Computed values

Crystal & Symmetry & Method & Result \\
\hline
KInI2 & No. 123 & r2SCAN+rVV10 shifted to the HSE06 gap & refractive index n (λ → ∞) 2.25; electronic contribution to the dielectric constant 5.07; index of refraction at 589 nm 2.57; static electronic birefringence 0.002; birefringence at 589 nm 0.005; threshold energy for direct absorption of 1 per micrometer 2.00 eV \\
InBrCl4 & No. 15 & HSE06 hybrid DFT & calculated direct band gap 3.97 eV; calculated E_gap with SO coupling 3.75 eV \\
Cs3CaSn2Br9 & P-3m1 & HSE06 hybrid DFT & calculated band gap Eg 2.63 eV \\
Pr2Fe17C3 & No. 166 & r2SCAN meta-GGA & Vzz at the C nucleus 0.95 ×10²¹ V/m²; asymmetry parameter of the electric field gradient at C 0.04 \\
Ag2InAsTe4 & I-4 & r2SCAN+rVV10 shifted to the HSE06 gap & calculated absorption onset relative to the band gap 0.41 eV; threshold energy for direct absorption of 10 per micrometer 1.56 eV; linear absorption coefficient (direct transitions, 589 nm) 29 per μm; theoretical maximum power conversion efficiency of a 0.5 μm thick solar cell from direct absorption 21.5 % \\
Sr3Pd & No. 63 & r2SCAN+rVV10 & unscreened intraband plasma energy 2.08 eV; lowest bare plasma energy over all polarisations 1.65 eV; lowest volume plasmon energy Ep 5.80 eV; LSPR quality factor −ε′/ε″ (λ = 633 nm) 0.98; opaque-surface solar absorptance α_sol 39 %; T_lum (film thickness 10 nm) 52 % \\
orthorhombic HoNiO3 & - & r2SCAN+U & ⟨V_Bader⟩(Ho) 12.2 Å3; ⟨V_Bader⟩(Ni) 7.3 Å3; ⟨V_Bader⟩(O) 10.9 Å3 \\
Ba3SrIr & No. 9 & r2SCAN+rVV10 & elastic stiffness C11 24.2 GPa; elastic stiffness C12 4.2 GPa; elastic stiffness C13 7.9 GPa; elastic stiffness C22 22.4 GPa; elastic stiffness C23 8.0 GPa; elastic stiffness C33 17.3 GPa \\